DFT results

trigonal Ti₉C₂N₄ (P3̄c1), dilute Li impurity by DFT (r2SCAN) → solution enthalpy ΔH_sol of lithium 1.80 eV, solution energy of Li at the solubility limit 1.80 eV, Li-induced volume change per dopant atom -1.1 Å³